With DFT-PBEsol, we obtain for a (1 0 0) slab of CsCo₂S₂ (I4/mmm) (5.6 Å thick film) a density of states N(E) averaged over approximately E_F ± 0.2 eV of 0.671 states/eV per atom and a maximum atom-resolved spin moment of 0.002 Bohr magnetons.
With rev-vdW-DF2, we obtain for CsRhSe₂ (P-3m1) a m_e* of 0.38 m0.
Calculations on a neutral missing Zr atom in Zr₂Ir₃In₂ (R-3m) (supercell size: 28 atoms, reference: pure elements) with vdW-DF3-opt1 (remark: doubtful: it includes the strain energy of another functional's geometry) yield an energy of formation of 4.01 eV.
With HISS, we obtain for a (11-20) slab of CaLaPt₄In₂ (P-6m2) (11.5 Å thick film) a vacuum work function of 3.74 eV.
With DFT-PBEsol, we obtain for a (0 1 0) slab of HfRuSi (Pnma) (6.1 Å thick film) a vacuum work function of 4.49 eV.
With DFT-r2SCAN, we obtain for a film with its surfaces parallel to the (110) planes of HfPdCu (roughly 7 Å in thickness, outermost Cu sites occupied by Mn) a magnetic moment per atom of 0.90 μB per atom.
Calculations on the (110) surface of Sr4RhAg2 (C2/m) (4.4 Å film) with DFT-HSE06 (remark: doubtful: it includes the strain energy of another functional's geometry) yield a surface energy of 0.53 J m-2.
With WC, we obtain for a (010) film of Mg2BN2Br (about 10 Å thick) an IP of 5.13 eV.